Computed values

Compound & Case & Method & Mo-C bond length (avg.) [Å] & Sn-C bond length (avg.) [Å] & Mo-Sn bond length (avg.) [Å] & Shortest non-bonded O...H distance between molecules [Å] & Shortest intermolecular d(H···H) [Å] & Shortest non-bonded O...C distance between molecules [Å] \\
\hline
solid MoSn(tBu)2(C5H5)(Me)(CO)3 & molecular crystal, space group C2/c, 4 formula units per primitive cell & rev-vdW-DF2 & 2.211 & 2.230 & 2.927 & 2.35 & 2.14 & 3.16 \\